Simulation summary

Cs2K2OsO4 (C2/m), (010)-oriented surface, 6.4-Å-thick slab by HISS => E_vac − E_VBM 2.8 eV
Cs2Lu2Bi2S (I4/mmm), neutral missing Cs atom, 35 atoms per supercell, pure elements as reference by MACE-MPA-0 (machine-learned potential) => energy of formation 0.8 eV